DFT results

Pd₅Pb₃ in Pmmn
functional: DFT-r2SCAN
density ρ: 12.62 g cm⁻³
cohesive energy (E_coh): 3.90 eV atom⁻¹
DOS at the Fermi level: 0.47 per eV per atom

TiTe in P63/mmc
functional: r2SCAN+rVV10
density ρ: 6.42 g cm⁻³
energy above the convex hull of competing phases: 51 meV per atom
cohesive energy (E_coh): 4.49 eV atom⁻¹
DOS at the Fermi level: 0.41 per eV per atom